DFT results

According to r2SCAN meta-GGA, NaAg(NO₂)₂ in Fdd2, #43 has a b-axis hole effective mass of 3.8 m_e, an effective mass of holes in the c direction of 4.7 m_e and a hole mass along the a-axis of 16 m_e. According to r2SCAN+rVV10, RbNi2Te3 in P-3m1 has a mean net atomic charge of Rb from Bader analysis of 0.78 e, a mean net atomic charge of Ni from Bader analysis of 0.06 e and a mean net atomic charge of Te from Bader analysis of -0.30 e. According to r2SCAN+rVV10, Tl₂NbBr₂Cl₄ in C2/m, #12 has a nearest-neighbour Nb–Cl distance of 2.37 Å, a nearest-neighbour Nb–Br distance of 2.60 Å and a nearest-neighbour Tl–Br distance of 3.39 Å. At the HSE06 hybrid DFT level, KMnInBr4 in P21/m shows a largest magnitude of the magnetisation integrated over one Mn-centred atomic sphere of 4.39 μ_B. At the r2SCAN+rVV10 level, NaPdBr₄ in P2₁/c, #14 shows an effective mass of electrons at an angle of 3° to the normal of the ab plane of 5.0 m_e, a m_e*[010] of 6.6 m_e and an electron effective mass at 3° from the a axis of 17 m_e. At the r2SCAN+U level, NiFeTa₄O₁₂ in Cmmm, #65 shows an abs(m_spin) on Ni (SOC) of 1.72 μ_B and an abs(m_spin) on Fe (SOC) of 3.47 μ_B. At the r2SCAN meta-GGA level, Hf₃Mn₂In₃ in P-62m, #189 shows a density of states at the Fermi level of 0.53 per eV per atom. According to r2SCAN meta-GGA, Rb₂Ag₂F₇ in P-1, #2 has a formation energy from the elements of -1.9 eV atom⁻¹.